We ran PBEsol on tetragonal Ge4SSe2Te (P4mm, No. 99) and found that its mass per unit volume is 5.623 g/cm3, its avg. NN distance r_NN is 2.601 angstrom, its a-axis length is 3.974 angstrom, its lattice constant c is 11.37 angstrom and its mean first-shell distance at the Ge site is 2.807 angstrom.